We ran derived from Berry phases for the Born charges (r2SCAN+U) on monoclinic Ti3O5 (Cc, monoclinic) and found that its largest principal Born effective charge of Ti is 6.60 e.